Calculated properties

Cd4ZnSTe4 in Cm; HSE06; calculated widest gap near the Fermi level: 1.173 eV; calculated gap between filled and empty levels: 1.173 eV
Fe$_3$Ir$_8$ in #12, (100)-oriented surface, slab thickness = 12.2 Å; PBEsol; surface energy: 3.4 J/m²